Calculated properties

Q: What does PBEsol give for a neutral P-on-W antisite in WP (P-6m2) (36-atom cell)?
A: The density of states N(E) averaged over approximately E<sub>F</sub> ± 0.4 eV is 0.385 states/eV per atom.